Simulation summary

- TaNbO₅ [Pm], point defect Va_O⁰ (site 3 of 5), 28-atom supercell, referenced to the pure elements: SevenNet-l3i5 (machine-learned potential) E_form 5.14 eV
- SnZnSe₂ [R3m], 2D slab, number of layers: 3: PBEsol+D3 energy of cleavage 0.65 J/m²
- SrCaOsH6 [F-43m]: PBEsol atomic volume 11.1 Å3/atom
- SnSi₃ [P-4m2], point defect Bi_Sn, 1 out of 8: revPBE substitution energy E_sub 1.11 eV
- TaNb₃O₁₀ [Pm]: r2SCAN ΔEf -2.89 eV/atom
- TiVS₄ [P2/m], 2D slab, 1-layer-thick film: PBE+D3(BJ) ΔEf -1.07 eV/atom
- Ge₄Si [C2/m]: rev-vdW-DF2 atomic volume 23.3 Å3/atom
- CaSO₄ [F-43m], point defect Va_O⁰, 24-atom supercell, referenced to the pure elements: PW91 (remark: doubtful: it includes the strain energy of another functional's geometry) E_form 3.13 eV